First-principles data

crystal & symmetry & theory & mean atomic volume [Å3/atom] \\
\hline
cubic Rb$_2$KIrF$_6$ & Fm$\bar{3}$m & DFT (LDA) & 16.5 \\